First-principles data

Crystal  Space group  Functional  Electron work function [eV]
RaRhAl₄(001)  No. 51  DFT (r2SCAN)  1.79